Crystal, Symmetry, System, Method, Remark, Smallest-magnitude principal value of the ¹⁴N hyperfine tensor [MHz], Nitrogen-14 hyperfine interaction tensor eigenvalue with the middle absolute value [MHz], Principal ¹⁴N hyperfine coupling constant of largest magnitude [MHz], Core-polarization correction to the ¹⁴N Fermi-contact hyperfine coupling [MHz]
disilicon dinitride oxide, Cmc2₁, "Cr substitutional on Si (Cr_Si), charge 0, spin 1, about C1 symmetry, nucleus: N with 2 Si at 1.71 to 1.72 Å and 1 Cr at 1.82 Å, 1.82 Å from the atom with the most spin", HSE06 hybrid DFT, -, -5.06, -5.23, -7.02, 0.48
h-boron nitride, P6₃/mmc, "Mg–H complex (Mg_B–Hᵢ), at the measured lattice, charge +1, spin 1/2, about C1 symmetry, nucleus: N with 3 B at 1.44 to 1.45 Å, 2.42 Å from the atom with the most spin", HSE06 hybrid DFT, -, 3.70, 3.96, 11.0, -2.26
aluminum nitride, -, "B–Ca complex (B_Al–Ca_Al), charge 0, spin 1/2, about Cs symmetry, nucleus: N with 4 Al at 1.87 to 1.89 Å, 2.9 Å from the atom with the most spin, mean of 2 alike", HSE06 hybrid DFT, -, 1.22, 1.23, 8.62, -2.29
β-Si3N4, P63/m, "B on Si's site next to Si on N's site, charge +1, spin 1/2, on the N site with 3 Si at a mean 1.73 Å, about C1 symmetry, nucleus: N with 1 B at 1.51 Å and 2 Si at 1.74 to 1.75 Å, 2.78 Å from the atom with the most spin", HSE06 hybrid DFT, -, 20.6, 21.0, 39.8, -5.95
C, Fd-3m, "N on C's site next to N on C's site, charge +1, spin 1/2, about D3d symmetry, nucleus: N with 3 C at 1.48 Å, part of the defect and with the most spin, mean of 2 alike", HSE06 hybrid DFT, -, 72.1, 72.1, 150, -26.0
gallium nitride, -, "Al–Mn complex (Al_Ga–Mn_Ga), charge 0, spin 2, about Cs symmetry, nucleus: N with 1 Al at 1.87 Å, 2 Ga at 1.94 Å and 1 Mn at 2.02 Å, 2.02 Å from the atom with the most spin", HSE06 hybrid DFT, -, 1.36, 2.63, 3.98, -0.47
indium phosphide, -, "N–P complex (N_P–P_In), charge +1, spin 1/2, about C3v symmetry, nucleus: N with 3 In at 2.21 Å, part of the defect and with the most spin", HSE06 hybrid DFT, this charge is never the stable one, -1.53, -1.53, 112, -41.6
HZO, Pc, "Ga–N complex (Ga_Hf–N_O), polar orthorhombic phase, Hf and Zr in alternate (001) planes, charge +1, spin 1/2, on the O site with 2 Hf and 1 Zr at a mean 2.11 Å, about C1 symmetry, nucleus: N with 1 O at 1.38 Å, 1 Ga at 1.92 Å and 1 Zr at 2.40 Å, part of the defect and with the most spin", HSE06 hybrid DFT, -, -3.78, -6.82, 119, -41.9
hexagonal lanthanum oxide, -, "N–H complex (N_O–Hᵢ), charge -1, spin 1/2, on the O site with 6 La at a mean 2.73 Å, about C3v symmetry, nucleus: N with 1 H at 1.05 Å and 6 La at 2.67 to 2.83 Å, part of the defect, 1.05 Å from the atom with the most spin", HSE06 hybrid DFT, this charge is never the stable one, 0.75, 0.75, 6.50, -1.47